Simulation summary

Si•(Si₂Ge) dangling bond near the SiO2/Si0.75Ge0.25(110) interface with the Si0.75Ge0.25 held to the Si in-plane lattice, 0.8 Å into the Si0.75Ge0.25 from interface 2, total charge +1, reaction: Si-H + H in a bond of the channel → bare Si + H2 / HSE06 (remark: one path at one site in one model; an end point may not be fully relaxed; the path dips below its end; the reactants have a lower arrangement; this method missed its lab check) / reaction energy, ΔE 0.17 eV